PBEsol run on MoCuAl10 (P-1) finished: electronic density of states near the Fermi level (within about 0.4 eV) = 0.496 states/eV per atom
r2SCAN+SOC run on BaMg₂AgGa (I4mm), substitutional La on the Ba site, 1-in-5 replacement finished: electronic density of states near the Fermi level (within about 0.4 eV) = 0.640 states/eV per atom
MGGAC run on Zr₂ZnGa₃ (R-3m) finished: electronic density of states near the Fermi level (within about 0.4 eV) = 0.437 states/eV per atom
PBEsol run on Mg₂ScPd₃ (P4/mmm), neutral Mg vacancy, 48-atom simulation cell finished: electronic density of states near the Fermi level (within about 0.4 eV) = 0.437 states/eV per atom
LDA run on AgGaAl5 (P4/mmm), Hg substituting for Ga, 1 in 4 finished: electronic density of states near the Fermi level (within about 0.4 eV) = 0.389 states/eV per atom
PBEsol run on Ca₂Ag (I4/mmm), substitutional Li on the Ag site, 1-in-9 replacement finished: electronic density of states near the Fermi level (within about 0.4 eV) = 0.861 states/eV per atom
PBEsol run on AuInBi (P3m1), neutral Au-on-Bi antisite defect (next to 4 Au, 3 Bi and 3 In), 36-atom simulation cell finished: electronic density of states near the Fermi level (within about 0.4 eV) = 0.389 states/eV per atom
r2SCAN+SOC run on BaRh₂Zn (R-3m), substitutional Ag on the Rh site, 25% Ag-doped finished: electronic density of states near the Fermi level (within about 0.4 eV) = 0.548 states/eV per atom
rMS-RPBEl run on RhAl₂ (P-62m), substitutional Pd on the Rh site (site 1 of 2), 16.7% Pd-doped finished: electronic density of states near the Fermi level (within about 0.4 eV) = 0.284 states/eV per atom
HSE03 run on ZrNiCuAl (P-3m1) finished: electronic density of states near the Fermi level (within about 0.4 eV) = 0.437 states/eV per atom
HSE06 run on FeSi2 (P4/mmm) finished: electronic density of states near the Fermi level (within about 0.4 eV) = 0.267 states/eV per atom
r2SCAN run on Sc₁₂TiAl₃ (P4/mmm), neutral interstitial Al, 32-atom simulation cell finished: electronic density of states near the Fermi level (within about 0.4 eV) = 1.186 states/eV per atom
PBEsol run on Ca3Mg2Au3 (P-31m) finished: electronic density of states near the Fermi level (within about 0.4 eV) = 0.548 states/eV per atom
HSEsol run on La₂Au₄GaGe₃ (P-4m2) finished: electronic density of states near the Fermi level (within about 0.4 eV) = 0.279 states/eV per atom
HSEsol run on Ti₂PtPd (Cmmm), substitutional Au on the Pd site, 1-in-8 replacement finished: electronic density of states near the Fermi level (within about 0.4 eV) = 0.803 states/eV per atom
LDA run on CmSe2 (P4/nmm), As substituting for Se (8-fold site), 1 in 16 finished: electronic density of states near the Fermi level (within about 0.4 eV) = 0.219 states/eV per atom, maximum spin magnetic moment on a single atom = 6.636 μ_B